DFT results

1. trigonal KTlPuCl6 [P-31c]: r2SCAN+rVV10 sizes of spin moments (with spin-orbit coupling, Pu) 3.67 μB, net spin moment (with spin-orbit coupling) 3.85 μB per formula unit
2. orthorhombic Nb3MoGa [Imma]: DFT (r2SCAN) volume 16.9 Å³ per atom
3. triclinic NaLi2TiBr6 [P1]: r2SCAN+U+rVV10 magnetisation 0.047 T
4. WMo2MnB4 [Amm2]: DFT (r2SCAN) magnetisation 0.35 T, spin polarisation at Fermi level -5 %
5. monoclinic Rb3Tm2PuS6 [C2/m]: r2SCAN+rVV10 volume 26.8 Å³ per atom
6. monoclinic BaCa(HPO4)2 [P21/c]: DFT (r2SCAN) mean electron mass 0.52 electron masses
7. triclinic Li4CoFeO6 [P1]: r2SCAN+U net moment 0.00 μB per atom
8. cubic Ba2LaAsO6 [Fm-3m]: DFT (r2SCAN) mean electron mass 0.61 electron masses